Compound; Theory; Remark; Segregation energy relative to the same defect in bulk TaN (negative = favourable) [eV]
diffusion of the pair of substitutional Cl and a vacancy on N sites along the Σ7 (21-30) twin boundary in WC-type TaN; RPBE; "not checked against measurements; not relaxed in its magnetic state"; -4.94